Within DD-r²SCANH, Ba2SrH3O3Br3 (R3) (+2% uniaxial strain along [11-20], other dimensions held) is found to have a theoretical lowest direct bandgap of 7.077 eV.
trigonal SrLaAg<sub>2</sub>Ga<sub>2</sub> (No. 164) was studied in SevenNet-0 (machine-learned potential) (remark: without LO-TO splitting), where its ω<sub>max</sub>(Γ) equals 130 1/cm.
Within DFT (r2SCAN), Ta2MoCr (Fm-3m) (remark: without LO-TO splitting) is found to have an ω<sub>max</sub>(Γ) of 246 1/cm.
Within vdW-DF-C09, L12 TiIr3 (Pm-3m) is found to have an electronic density of states near the Fermi level (within about 0.4 eV) of 0.698 states/eV per atom.
LiScSn2O6 (R3) (+2.4% uniaxial strain along [0001]) was studied in DFT (PBEsol), where its mean atomic volume equals 11.6 Å³/atom.
Within HSE12s, orthorhombic Rb<sub>2</sub>K<sub>2</sub>SeS (No. 31) is found to have a theoretical electronic band gap of 3.03 eV.
Within DFT (r2SCAN), trigonal MgZn<sub>5</sub>O<sub>6</sub> (No. 157) is found to have a Tr(κ<sub>L</sub>)/3 at 300 K of 27.45 W/(m K), a 300 K lattice thermal conductivity (LTC) transverse to the c axis of 26.02 W/(m K), a c-axis lattice thermal conductivity at 300 K of 30.31 W/(m K) and an average κ<sub>L</sub> at 300 K (isotopically pure) of 29.68 W/(m K).
Within HISS, Hf2TiN3 (Immm) is found to have an electronic density of states near the Fermi level (within about 0.2 eV) of 0.301 states/eV per atom.
Within DFT-LDA, rhombohedral Cd<sub>3</sub>ZnS<sub>3</sub>Se (No. 160) is found to have a Debye temperature from elastic wave velocities of 238.0 K.
Within rev-vdW-DF2, h-BN (P63/mmc) (+0.5% uniaxial strain along [11-20]) is found to have an elastic strain energy of 0.553 meV per atom and a longitudinal stress in uniaxial tension (+) or compression (−) of 4.174 GPa.
Within rVV10, trigonal Ti<sub>3</sub>S<sub>2</sub>Te<sub>4</sub> (No. 156) (at 4 GPa) (remark: without LO-TO splitting) is found to have an ω<sub>max</sub>(Γ) of 331 1/cm.
tetragonal Zr<sub>3</sub>AgZn<sub>2</sub> (No. 123) was studied in DFT (r2SCAN) (remark: doubtful: it relaxed to a cell whose proportions differ from the given one's by over 8%), where its electronic density of states near the Fermi level (within about 0.4 eV) equals 0.695 states/eV per atom.